- tin bismuth telluride (SnBiTe3) (space group No. 11): r²SCAN+rVV10 D(E) averaged from about 0.4 eV below to about 0.4 eV above EF 0.423 states/eV per atom
- magnesium cadmium telluride (MgCdTe2) (space group No. 59), superlattice with a 4 + 4 repeat: DFT (r2SCAN) D(E) averaged from about 0.4 eV below to about 0.4 eV above EF 0.307 states/eV per atom
- PdSn intermetallic (space group No. 62): DFT (r2SCAN) D(E) averaged from about 0.4 eV below to about 0.4 eV above EF 0.260 states/eV per atom
- barium scandium bismuth nitride (Ba2ScBiN6) (space group No. 123), superlattice with a 2 + 2 repeat: DFT (LDA) D(E) averaged from about 0.4 eV below to about 0.4 eV above EF 1.028 states/eV per atom
- A15 PtTi3: WC D(E) averaged from about 0.4 eV below to about 0.4 eV above EF 1.256 states/eV per atom
- MoWV8 (space group P4/m), 1 + 1 superlattice: MS2 D(E) averaged from about 0.4 eV below to about 0.4 eV above EF 1.365 states/eV per atom
- NbNi2 (space group Immm): WC D(E) averaged from about 0.4 eV below to about 0.4 eV above EF 0.747 states/eV per atom
- LiPd2 intermetallic (space group No. 227): hybrid DFT (HSE06) D(E) averaged from about 0.4 eV below to about 0.4 eV above EF 0.324 states/eV per atom
- PtIn2 intermetallic (space group No. 225): DFT (PBEsol) D(E) averaged from about 0.4 eV below to about 0.4 eV above EF 0.378 states/eV per atom, Voigt–Reuss–Hill shear modulus 30.88 GPa, VRH Young's modulus 84.55 GPa, elastic constant C11 145.2 GPa, elastic constant C12 88.71 GPa, elastic constant C44 32.79 GPa
- TaNbMn2Fe2 intermetallic (space group No. 44), superlattice with a 1 + 1 repeat: v2-sregTM D(E) averaged from about 0.4 eV below to about 0.4 eV above EF 1.393 states/eV per atom
- Cd2Cs2PSb (space group No. 99): DFT (LDA) D(E) averaged from about 0.4 eV below to about 0.4 eV above EF 0.112 states/eV per atom
- AgBi intermetallic (space group No. 51): rSCAN D(E) averaged from about 0.4 eV below to about 0.4 eV above EF 0.404 states/eV per atom